iridium monosilicide (space group Pnma, No. 62), (011) slab, outer planes as cut: Si2/Si2/Ir2/Ir2 at depths of 0.0/1.1/1.9/2.1 Å, axes: 5.6 × 3.3 × 6.3 Å by rev-vdW-DF2 (remark: not checked against measurements) => surface energy (at mid-range chemical potentials) 2.36 J/m², surface energy (Si-poor limit) 2.67 J/m², surface energy (Si-rich limit) 2.05 J/m²
polar o-phase (Pca21) ZrO$_{2}$ (100) film with 4 layers of metal ions and vacuum on both sides, polar c direction, relaxed lateral lattice parameters, as-cut area basis, both faces bare by LDA on r2SCAN+rVV10 geometries (remark: not checked against measurements) => surface energy (mean of both faces) 1.98 J/m², energy relative to the bulk monoclinic (P21/c) phase 836.1 meV per cation, energy of the crystal that it was cut from relative to the bulk monoclinic (P21/c) phase 40.1 meV per cation, magnitude of the difference between its faces' vacuum levels 0.35 eV
polar o-phase (Pca21) Hf$_{0.5}$Zr$_{0.5}$O$_{2}$ (001) film with 4 layers of metal ions and vacuum on both sides, c as the polar axis, Hf layers alternating with Zr layers, 26 Å² surface cell with 1 H⁺ bound to the negative side and 1 OH⁻ to the positive side by r2SCAN on r2SCAN+rVV10 geometries (remark: not checked against measurements) => surface energy (mean of both faces, relative to the crystal and free H2O at 0 K) 1.26 J/m², energy relative to the bulk monoclinic (P21/c) phase and free H2O at 0 K 577.4 meV per cation, energy of the crystal that it was cut from relative to the bulk monoclinic (P21/c) phase 55.3 meV per cation
freestanding corundum-type Ga$_{2}$O$_{3}$ (α phase, R$\bar{3}$c) nanosheet with (01$\bar{1}$2) faces and a thickness of 7 cation layers, Miller indices referred to a 5.0 × 5.0 × 13.4 Å cell, clean surface by PBEsol on r2SCAN+rVV10 geometries (remark: not checked against measurements) => surface energy (mean of both faces) 1.55 J/m², energy relative to the bulk β (C2/m) phase 392.5 meV per cation, energy of the crystal that it was cut from relative to the bulk β (C2/m) phase 24.7 meV per cation, magnitude of the difference between its faces' vacuum levels 1.21 eV
polar o-phase (Pca21) HfO$_{2}$ (100) film with 2 layers of metal ions and vacuum on both sides, c-axis polarization, 2 H$_{2}$O added to each side of the slab, in-plane cell area 25 Å² by r2SCAN+rVV10 (remark: this method missed its lab check) => surface energy (mean of both faces, relative to the crystal and free H2O at 0 K) -0.07 J/m²
diplatinum silicide (space group I4/mmm, No. 139), (110) slab, outer planes as cut: Pt2/Si/Pt2/Si at depths of 0.0/1.4/2.8/4.2 Å, axes: 4.0 × 4.0 × 6.0 Å by r2SCAN+rVV10//rev-vdW-DF2 (remark: not checked against measurements) => surface energy (at mid-range chemical potentials) 2.64 J/m²
free-standing (110) film of 5 cation layers cut from zinc blende (F-43m) AlN, Miller indices referred to a 4.4 × 4.4 × 4.4 Å cell, clean surface by one-shot HSE06 on r2SCAN+rVV10 orbitals and geometries (remark: not checked against measurements) => surface energy (mean of both faces) 2.47 J/m², energy relative to the bulk wurtzite (P63mc) phase 880.4 meV per cation, energy of the crystal that it was cut from relative to the bulk wurtzite (P63mc) phase 51.4 meV per cation
a free-standing (110) film of 10 cation layers cut from rock salt (Fm-3m) ZnO, bare by r2SCAN on r2SCAN+rVV10 geometries (remark: not checked against measurements) => surface energy (mean of both faces) 1.76 J/m², energy relative to the bulk wurtzite (P63mc) phase 484.9 meV per cation, energy of the crystal that it was cut from relative to the bulk wurtzite (P63mc) phase 203.3 meV per cation, magnitude of the difference between its faces' vacuum levels 0.00 eV
a free-standing (01-12) film of 8 cation layers cut from α (corundum, R-3c) Al2O3, indexed on a 4.8 × 4.8 × 13.0 Å cell, in-plane lattice relaxed, with areas as cut, bare by PBEsol on r2SCAN+rVV10 geometries (remark: not checked against measurements) => surface energy (mean of both faces) 1.84 J/m², energy relative to the bulk α (corundum, R-3c) phase 348.4 meV per cation, magnitude of the difference between its faces' vacuum levels 0.00 eV
unsupported (101) thin film of I41/amd anatase TiO$_{2}$ with a thickness of 4 metal-atom layers, double-sided adsorption, 2 NH$_{3}$ per side per (2×1) cell of 39 Å² by PBEsol on r2SCAN+rVV10 geometries (remark: not checked against measurements) => surface energy (mean of both faces, relative to the crystal and free NH3 at 0 K) -0.13 J/m², energy change from the bare film (per NH3 taken up, negative if favorable) -0.861 eV
cobalt disilicide, (111) slab, CaF2-type, unreconstructed terrace, full Si-Co-Si trilayer termination by LDA on rescaled PBEsol geometries (remark: not checked against measurements) => surface energy 1.82 J/m²
copper (space group Fm$\bar{3}$m, No. 225), (465) slab, vicinal to (111), no surface reconstruction by r2SCAN+rVV10 on rescaled PBEsol geometries (remark: not checked against measurements) => surface energy 1.98 J/m²; vs measured: Cu (Fm-3m): mean surface energy 1.67 J/m²
free-standing rock-salt (Fm-3m) MgO(210) slab with 16 cation layers, double-sided adsorption, 2 HF per side per (2×1) cell of 39 Å² by r2SCAN on r2SCAN+rVV10 geometries (remark: not checked against measurements) => surface energy (mean of both faces, relative to the crystal and free HF at 0 K) -0.38 J/m², energy relative to the bulk rock salt (Fm-3m) phase and free HF at 0 K -58.1 meV per cation, energy change from the bare film (per HF taken up, negative if favorable) -2.747 eV